DFT results

1. RuTi (space group No. 221), Co impurity, rich limits set by the pure elements or spontaneous vacancies, ignoring other compounds: optB86b-vdW on r2SCAN geometries (remark: the same calculation in r2SCAN missed its lab check; this route is in doubt) activation energy for Ru-vacancy-mediated diffusion at equilibrium under Ru-rich conditions, referenced to the most stable site 6.85 eV, equilibrium Ea for Ti-vacancy-assisted diffusion from the ground-state site, Ru-rich 4.78 eV, equilibrium Ea for Ru-vacancy-assisted diffusion from the ground-state site, Ti-rich 5.05 eV, activation energy for Ti-vacancy-mediated diffusion at equilibrium under Ti-rich conditions, referenced to the most stable site 9.10 eV
2. RuAl (ruthenium monoaluminide) (space group No. 221), Sn impurity, rich limits set by the pure elements or spontaneous vacancies, ignoring other compounds: PBEsol on r2SCAN geometries (remark: the same calculation in r2SCAN missed its lab check; may not be converged with the cell's size; this route is in doubt) activation energy for Ru-vacancy-mediated diffusion at equilibrium under Ru-rich conditions, referenced to the most stable site 5.32 eV, equilibrium Ea for Ru-vacancy-assisted diffusion from the ground-state site, Al-rich 2.82 eV